Simulation summary

We ran DFT-r2SCAN on the In_Zn–N_O center in wurtzite ZnO (defect charge of 0) (remark: such values missed their lab check, which had only other elements) and found that its mean initial-state Zn 2p binding energy shift of 3 atoms at 2.4 Å from the defect centre, relative to the pristine crystal is -0.16 eV and its Zn 2p binding energy shift relative to defect-free bulk in the initial-state approximation (single atom 4.1 Å from the defect centre) is -0.09 eV.